DFT results

Crystal  Symmetry  System  Theory  Result
La3AgGeS7  P63  electrons  HSE06+SOC  peak τ-scaled power factor σS²/τ at 900 K 19 ×10¹⁰ W/(m K² s)
C13H13N5O6  P-1  -  r2SCAN+rVV10 shifted to the HSE06 gap  reciprocal dispersive power 8.2